Computed values

Calculations on monoclinic La5Si2 in C2/c with r²SCAN yield an avg. Bader vol. (La) of 31.3 Å3 and an avg. Bader vol. (Si) of 34.3 Å3.
With r²SCAN, we obtain for orthorhombic Pd3Se in Cmcm an avg. Bader vol. (Pd) of 16.2 Å3 and an avg. Bader vol. (Se) of 15.4 Å3.
With r2SCAN+rVV10, we obtain for orthorhombic cesium selenide (Cs2Se) in Fdd2 an avg. Bader vol. (Cs) of 40.7 Å3 and an avg. Bader vol. (Se) of 53.5 Å3.
Calculations on orthorhombic Y3Ni2Ga7 in Cmmm with r²SCAN yield an avg. Bader vol. (Y) of 15.8 Å3, an avg. Bader vol. (Ni) of 16.6 Å3 and an avg. Bader vol. (Ga) of 19.8 Å3.
Calculations on monoclinic Na3Sr2PaTe6 in C2/m with r2SCAN+rVV10 yield an avg. Bader vol. (Na) of 10.4 Å3, an avg. Bader vol. (Sr) of 20.2 Å3, an avg. Bader vol. (Pa) of 22.3 Å3 and an avg. Bader vol. (Te) of 51.6 Å3.
With r²SCAN, we obtain for monoclinic Nb2FeRuSb2 in Pm an avg. Bader vol. (Nb) of 15.4 Å3, an avg. Bader vol. (Fe) of 14.4 Å3, an avg. Bader vol. (Ru) of 19.7 Å3 and an avg. Bader vol. (Sb) of 22.9 Å3.
Calculations on monoclinic IrHBr4 in C2/c with r2SCAN+rVV10 yield an avg. Bader vol. (Ir) of 16.5 Å3, an avg. Bader vol. (H) of 3.9 Å3 and an avg. Bader vol. (Br) of 31.6 Å3.
Calculations on monoclinic Ta3Al2Si4 in C2 with r²SCAN yield an avg. Bader vol. (Ta) of 16.2 Å3, an avg. Bader vol. (Al) of 9.1 Å3 and an avg. Bader vol. (Si) of 17.2 Å3.
Calculations on rhombohedral Na4CeNp3Te8 in R-3m with r2SCAN+rVV10 yield an avg. Bader vol. (Na) of 10.2 Å3, an avg. Bader vol. (Ce) of 22.5 Å3, an avg. Bader vol. (Np) of 23.9 Å3 and an avg. Bader vol. (Te) of 48.9 Å3.
Calculations on orthorhombic SrLaAgSe3 in Pnma with r2SCAN+rVV10 yield an avg. Bader vol. (Ag) of 20.9 Å3, an avg. Bader vol. (Sr) of 20.0 Å3, an avg. Bader vol. (La) of 21.5 Å3 and an avg. Bader vol. (Se) of 33.8 Å3.
Calculations on orthorhombic Cs3Cd2Cl4F3 in Imm2 with r2SCAN+rVV10 yield an avg. Bader vol. (Cs) of 35.7 Å3, an avg. Bader vol. (Cd) of 15.1 Å3, an avg. Bader vol. (Cl) of 30.5 Å3 and an avg. Bader vol. (F) of 16.9 Å3.
Calculations on Ba2PtAu in Amm2 with r²SCAN yield an avg. Bader vol. (Ba) of 28.4 Å3, an avg. Bader vol. (Pt) of 35.3 Å3 and an avg. Bader vol. (Au) of 33.9 Å3.